First-principles data

[HSE] monoclinic Al7GaN8 [No. 8], tungsten substitutional on gallium, an ordered alloy: highest stable charge state = 3 e
[r2SCAN with HSE06 band edges] CuAu-ordered GaAlAs2 [P-4m2], Ta on Ga's site, an ordered alloy: highest stable charge state = 2 e, lowest value of q among the stable charge states = 0.00 e
[HSE] monoclinic Ga2O3, silicon substitutional on oxygen, on the 4i site with 3 Ga neighbours at a mean 1.87 Å (remark: a lower state may be missing; a further charge may be stable): highest stable charge state = 4 e, lowest value of q among the stable charge states = 0.00 e
[r2SCAN with HSE06 band edges] alpha-quartz SiO2 [No. 154], zirconium substitutional on silicon (remark: a further charge may be stable): highest stable charge state = 1 e
[DD-RSH-CAM] rhombohedral Sb2Te3 [No. 166], phosphorus substitutional on tellurium, on the 6c site with 3 Sb neighbours at a mean 3.00 Å (remark: this method missed its lab check): highest stable charge state = 0.00 e, lowest value of q among the stable charge states = -1 e
[HSE] GeSi3 [P-4m2], Gd on Ge's site, an ordered alloy (remark: this method missed its lab check): highest stable charge state = 1 e, lowest value of q among the stable charge states = -1 e
[r2SCAN with HSE06 band edges] HfZrO4 [P21], C on Zr's site, an ordered alloy (remark: the carriers may be the host's own; a charge may not be stable; a further charge may be stable): highest stable charge state = 4 e, lowest value of q among the stable charge states = -4 e
[HSE] γ-InSe, chlorine substitutional on selenium, on the 3a site with 3 In neighbours at a mean 2.65 Å (remark: this method missed its lab check): highest stable charge state = 1 e, lowest value of q among the stable charge states = 0.00 e
[HSE] B-Nb2O5, gadolinium substitutional on niobium (remark: a further charge may be stable): highest stable charge state = 0.00 e, lowest value of q among the stable charge states = -2 e
[DD-RSH-CAM] 3C-SiC, chlorine substitutional on carbon (remark: a further charge may be stable): highest stable charge state = 3 e, lowest value of q among the stable charge states = 0.00 e
[r2SCAN with HSE06 band edges] zinc-blende GeSi [No. 216], barium substitutional on silicon (remark: a further charge may be stable): highest stable charge state = 0.00 e
[HSE] cubic Dy2O3 [No. 206], carbon substitutional on oxygen (remark: a further charge may be stable): highest stable charge state = 4 e, lowest value of q among the stable charge states = -2 e
[HSE] cubic In2O3, cobalt interstitial defect (remark: a lower state may be missing; a further charge may be stable; this method missed its lab check): highest stable charge state = 3 e, lowest value of q among the stable charge states = 0.00 e
[r2SCAN with HSE06 band edges] corundum (Al2O3), rhodium substitutional on aluminum (remark: a charge may not be stable; a further charge may be stable; the carriers may be the host's own): highest stable charge state = 3 e
[r2SCAN with HSE06 band edges] YAl3N4 [Cm], Ru on Al's site, an ordered alloy, on the 2a site with 4 N neighbours at a mean 1.95 Å: highest stable charge state = 3 e
[DD-RSH-CAM] α-GeSe [Pnma], Ga on Ge's site (remark: this method missed its lab check): highest stable charge state = 1 e, lowest value of q among the stable charge states = -1 e
[DD-RSH-CAM] alpha-GeTe [No. 160], rhenium substitutional on germanium (remark: a charge may not be stable; this method missed its lab check): highest stable charge state = 2 e, lowest value of q among the stable charge states = -1 e
[DD-RSH-CAM] monoclinic Al7InN8 [No. 8], cobalt interstitial defect, an ordered alloy (remark: a lower state may be missing; a further charge may be stable; this method missed its lab check): highest stable charge state = 2 e, lowest value of q among the stable charge states = 0.00 e
[r2SCAN with HSE06 band edges] MgO, chlorine interstitial defect (remark: a lower state may be missing; the guest may have taken a host atom's site; a further charge may be stable): highest stable charge state = 1 e
[HSE] substitutional V at the W site in freestanding monolayer 2H-WSe2 under 4% biaxial tensile strain: most positive stable charge state = 0.00 e, smallest stable q (signed) = -1 e
[HSE] alpha-MoO3 [No. 62], potassium interstitial defect (remark: a lower state may be missing; a further charge may be stable; this method missed its lab check): highest stable charge state = 1 e, lowest value of q among the stable charge states = 0.00 e
[HSE] α-quartz GeO2 [P3121], B on Ge's site (remark: the carriers may be the host's own; a charge may not be stable; not checked against measurements): highest stable charge state = 1 e
[r2SCAN with HSE06 band edges] GaP, sulfur substitutional on phosphorus (remark: this method missed its lab check): highest stable charge state = 1 e, lowest value of q among the stable charge states = 0.00 e
[DD-RSH-CAM] GaSb, carbon substitutional on gallium (remark: a lower state may be missing; this method missed its lab check): highest stable charge state = 1 e
[HSE] 2H-MoS2 [No. 194], hafnium substitutional on molybdenum: highest stable charge state = 0.00 e, lowest value of q among the stable charge states = -2 e
[DD-RSH-CAM] m-HfO2, ruthenium interstitial defect (remark: a lower state may be missing; the carriers may be the host's own; a charge may not be stable; this method missed its lab check): highest stable charge state = 5 e
[r2SCAN with HSE06 band edges] zinc-blende CdS [No. 216], hafnium substitutional on cadmium (remark: a further charge may be stable): highest stable charge state = 2 e, lowest value of q among the stable charge states = 0.00 e
[HSE] diamond (C), palladium interstitial defect (remark: a lower state may be missing; a further charge may be stable; this method missed its lab check): highest stable charge state = 2 e, lowest value of q among the stable charge states = -2 e
[DD-RSH-CAM] 2H-WS2, rhodium substitutional on tungsten (remark: a charge may not be stable): highest stable charge state = 1 e
[r2SCAN with HSE06 band edges] α-AlF3 [R-3c], C on Al's site (remark: this method missed its lab check): highest stable charge state = 1 e, lowest value of q among the stable charge states = -3 e
[dielectric-dependent range-separated hybrid r2SCAN] substitutional defect W_Hf in an unsupported 1T-HfSe2 sheet one monolayer thick (remark: a charge is only barely stable): most positive stable charge state = 2 e, smallest stable q (signed) = -1 e
[DD-RSH-CAM] hexagonal La2O3, gadolinium substitutional on lanthanum (remark: the carriers may be the host's own; a charge may not be stable; a further charge may be stable): highest stable charge state = 2 e